Computed values

FeGeAs2 (I-42d)
functional: r2SCAN meta-GGA
average volume per atom: 22 Å^3/atom